Relaxed structures from a DFT study of Al on Ge's site next to N on Ge's site in Ge (Fd-3m); at the measured lattice

They can include metastable forms, forms that only their symmetry keeps from distorting, and reference structures, such as a clean host or a free molecule. Many lattices were held, and may come from another functional. Learned potentials proposed many of the starting structures, and made any amorphous part.

A supercell with the defect (1 Al, 62 Ge and 1 N atoms), relaxed in r2SCAN:
64
Lattice="-11.3141 0.0001 0 -0.0001 11.3155 0 0 0 -11.3156" pbc="T T T"
Al -10.895 0.419 -10.879
Ge -1.946 9.369 -10.799
Ge -4.971 0.703 -10.608
Ge -7.829 3.486 -10.621
Ge -2.127 3.535 -10.574
Ge -10.611 6.344 -10.608
Ge -4.929 6.386 -10.612
Ge -7.78 9.188 -10.574
Ge -0.698 2.03 -9.302
Ge -0.656 7.852 -9.251
Ge -9.285 10.617 -9.302
Ge -3.463 10.659 -9.251
Ge -6.378 2.12 -9.192
Ge -9.194 4.936 -9.192
Ge -3.54 4.963 -9.195
Ge -6.352 7.775 -9.195
Ge -7.828 0.683 -7.832
Ge -2.109 0.749 -7.778
Ge -10.631 3.486 -7.832
Ge -4.955 3.535 -7.779
Ge -7.779 6.36 -7.779
Ge -2.119 6.398 -7.813
Ge -10.565 9.207 -7.778
Ge -4.917 9.197 -7.813
Ge -9.191 2.124 -6.392
Ge -3.539 2.119 -6.357
Ge -6.366 4.949 -6.368
Ge -0.697 4.949 -6.373
Ge -9.195 7.776 -6.357
Ge -3.532 7.783 -6.374
Ge -6.365 10.619 -6.373
Ge -0.702 10.613 -6.383
Ge -10.602 0.712 -4.966
Ge -7.78 3.535 -4.958
Ge -4.953 6.361 -4.956
Ge -2.12 9.195 -4.966
Ge -4.922 0.712 -4.922
Ge -2.127 3.504 -4.916
Ge -10.602 6.393 -4.922
Ge -7.81 9.188 -4.916
Ge -6.358 2.118 -3.539
Ge -0.669 2.078 -3.482
Ge -3.538 4.948 -3.533
Ge -9.196 4.956 -3.539
Ge -6.367 7.777 -3.533
Ge -0.736 7.831 -3.487
Ge -9.237 10.647 -3.482
Ge -3.485 10.579 -3.487
Ge -7.783 0.743 -2.11
Ge -10.571 3.531 -2.11
Ge -4.918 3.5 -2.122
Ge -7.815 6.397 -2.122
Ge -2.121 6.353 -2.12
Ge -4.962 9.195 -2.12
Ge -1.952 0.524 -1.956
Ge -10.791 9.363 -1.955
Ge -9.29 2.024 -0.674
Ge -3.478 2.064 -0.666
Ge -6.373 4.941 -0.702
Ge -0.711 4.929 -0.709
Ge -9.25 7.837 -0.666
Ge -3.481 7.835 -0.735
Ge -6.386 10.604 -0.709
N -0.73 10.585 -0.749

A supercell with the defect (1 Al, 62 Ge and 1 N atoms), relaxed in HSE06:
64
Lattice="-11.3141 0.0001 0 -0.0001 11.3155 0 0 0 -11.3156" pbc="T T T"
Al -10.902 0.412 -10.885
Ge -1.943 9.373 -10.807
Ge -4.971 0.703 -10.607
Ge -7.83 3.485 -10.62
Ge -2.126 3.535 -10.574
Ge -10.611 6.344 -10.607
Ge -4.929 6.386 -10.613
Ge -7.779 9.189 -10.574
Ge -0.699 2.029 -9.303
Ge -0.656 7.855 -9.255
Ge -9.285 10.617 -9.303
Ge -3.46 10.659 -9.255
Ge -6.377 2.122 -9.192
Ge -9.193 4.938 -9.192
Ge -3.54 4.964 -9.196
Ge -6.351 7.775 -9.196
Ge -7.829 0.685 -7.832
Ge -2.109 0.748 -7.777
Ge -10.63 3.486 -7.832
Ge -4.954 3.536 -7.778
Ge -7.779 6.361 -7.778
Ge -2.118 6.4 -7.814
Ge -10.566 9.206 -7.777
Ge -4.915 9.198 -7.814
Ge -9.189 2.125 -6.391
Ge -3.539 2.119 -6.357
Ge -6.365 4.95 -6.368
Ge -0.697 4.948 -6.374
Ge -9.195 7.776 -6.357
Ge -3.532 7.783 -6.374
Ge -6.366 10.618 -6.374
Ge -0.702 10.613 -6.382
Ge -10.602 0.712 -4.964
Ge -7.779 3.536 -4.956
Ge -4.953 6.362 -4.955
Ge -2.12 9.195 -4.965
Ge -4.922 0.71 -4.922
Ge -2.126 3.502 -4.914
Ge -10.604 6.393 -4.922
Ge -7.812 9.189 -4.914
Ge -6.357 2.119 -3.539
Ge -0.668 2.076 -3.478
Ge -3.537 4.948 -3.533
Ge -9.196 4.958 -3.539
Ge -6.367 7.778 -3.533
Ge -0.736 7.832 -3.486
Ge -9.239 10.648 -3.478
Ge -3.483 10.58 -3.486
Ge -7.783 0.743 -2.109
Ge -10.571 3.532 -2.109
Ge -4.916 3.498 -2.12
Ge -7.817 6.399 -2.12
Ge -2.121 6.352 -2.119
Ge -4.963 9.194 -2.119
Ge -1.947 0.514 -1.95
Ge -10.8 9.369 -1.95
N -0.741 10.574 -0.759
Ge -9.291 2.023 -0.675
Ge -3.473 2.061 -0.666
Ge -6.374 4.941 -0.703
Ge -0.711 4.93 -0.709
Ge -9.254 7.842 -0.666
Ge -3.48 7.835 -0.735
Ge -6.385 10.605 -0.709

A supercell with the defect (1 Al, 62 Ge and 1 N atoms), relaxed in PBEsol:
64
Lattice="-11.3141 0.0001 0 -0.0001 11.3155 0 0 0 -11.3156" pbc="T T T"
Al -10.913 0.401 -10.89
Ge -1.938 9.377 -10.804
Ge -4.974 0.7 -10.608
Ge -7.831 3.483 -10.617
Ge -2.128 3.534 -10.572
Ge -10.614 6.341 -10.608
Ge -4.931 6.384 -10.62
Ge -7.78 9.187 -10.572
Ge -0.693 2.026 -9.311
Ge -0.649 7.86 -9.254
Ge -9.288 10.622 -9.31
Ge -3.455 10.666 -9.254
Ge -6.375 2.121 -9.19
Ge -9.193 4.939 -9.19
Ge -3.542 4.966 -9.197
Ge -6.348 7.773 -9.197
Ge -7.833 0.684 -7.836
Ge -2.105 0.755 -7.775
Ge -10.63 3.481 -7.836
Ge -4.952 3.536 -7.778
Ge -7.779 6.363 -7.778
Ge -2.117 6.402 -7.818
Ge -10.559 9.21 -7.775
Ge -4.913 9.199 -7.818
Ge -9.19 2.124 -6.391
Ge -3.538 2.122 -6.353
Ge -6.365 4.949 -6.369
Ge -0.697 4.947 -6.378
Ge -9.193 7.777 -6.353
Ge -3.531 7.784 -6.375
Ge -6.368 10.619 -6.378
Ge -0.701 10.615 -6.383
Ge -10.603 0.711 -4.962
Ge -7.779 3.535 -4.957
Ge -4.953 6.362 -4.957
Ge -2.119 9.196 -4.965
Ge -4.926 0.711 -4.926
Ge -2.127 3.506 -4.911
Ge -10.603 6.389 -4.926
Ge -7.808 9.188 -4.911
Ge -6.359 2.117 -3.539
Ge -0.671 2.077 -3.476
Ge -9.197 4.956 -3.539
Ge -3.54 4.951 -3.529
Ge -6.363 7.775 -3.529
Ge -0.731 7.831 -3.488
Ge -9.238 10.644 -3.476
Ge -3.484 10.584 -3.488
Ge -7.786 0.746 -2.106
Ge -10.568 3.529 -2.106
Ge -4.916 3.495 -2.121
Ge -7.82 6.399 -2.121
Ge -2.12 6.356 -2.118
Ge -4.959 9.196 -2.118
Ge -1.952 0.518 -1.952
Ge -10.796 9.363 -1.952
N -0.739 10.576 -0.765
Ge -9.295 2.019 -0.66
Ge -3.476 2.06 -0.663
Ge -6.377 4.937 -0.704
Ge -0.713 4.927 -0.711
Ge -9.254 7.839 -0.663
Ge -3.475 7.84 -0.729
Ge -6.388 10.602 -0.711

A supercell with the defect (1 Al, 62 Ge and 1 N atoms), relaxed in RPBE:
64
Lattice="-11.3141 0.0001 0 -0.0001 11.3155 0 0 0 -11.3156" pbc="T T T"
Al -10.912 0.402 -10.889
Ge -1.943 9.372 -10.795
Ge -4.974 0.7 -10.609
Ge -7.834 3.481 -10.617
Ge -2.125 3.534 -10.572
Ge -10.614 6.341 -10.609
Ge -4.932 6.383 -10.621
Ge -7.781 9.19 -10.572
Ge -0.685 2.02 -9.317
Ge -0.652 7.859 -9.252
Ge -9.294 10.63 -9.317
Ge -3.456 10.664 -9.252
Ge -6.375 2.121 -9.19
Ge -9.193 4.939 -9.19
Ge -3.541 4.966 -9.196
Ge -6.349 7.774 -9.196
Ge -7.835 0.682 -7.838
Ge -2.103 0.757 -7.777
Ge -10.632 3.479 -7.838
Ge -4.951 3.536 -7.778
Ge -7.778 6.363 -7.778
Ge -2.115 6.403 -7.817
Ge -10.557 9.212 -7.777
Ge -4.912 9.2 -7.817
Ge -9.19 2.124 -6.391
Ge -3.538 2.122 -6.353
Ge -6.366 4.949 -6.369
Ge -0.698 4.945 -6.38
Ge -9.192 7.777 -6.353
Ge -3.531 7.784 -6.373
Ge -6.37 10.617 -6.38
Ge -0.702 10.614 -6.384
Ge -10.603 0.711 -4.963
Ge -7.779 3.535 -4.957
Ge -4.953 6.362 -4.957
Ge -2.118 9.197 -4.965
Ge -4.927 0.708 -4.926
Ge -2.125 3.507 -4.911
Ge -10.607 6.388 -4.926
Ge -7.808 9.19 -4.911
Ge -6.359 2.117 -3.539
Ge -0.67 2.079 -3.476
Ge -9.197 4.956 -3.539
Ge -3.539 4.952 -3.53
Ge -6.363 7.776 -3.529
Ge -0.728 7.831 -3.488
Ge -9.235 10.645 -3.476
Ge -3.484 10.587 -3.488
Ge -7.787 0.749 -2.103
Ge -10.566 3.527 -2.103
Ge -4.916 3.496 -2.119
Ge -7.819 6.399 -2.12
Ge -2.119 6.357 -2.118
Ge -4.958 9.196 -2.118
Ge -1.953 0.526 -1.956
Ge -10.788 9.362 -1.956
N -0.737 10.579 -0.76
Ge -9.303 2.011 -0.651
Ge -3.476 2.062 -0.666
Ge -6.38 4.935 -0.705
Ge -0.713 4.926 -0.712
Ge -9.253 7.839 -0.666
Ge -3.477 7.838 -0.725
Ge -6.388 10.602 -0.712
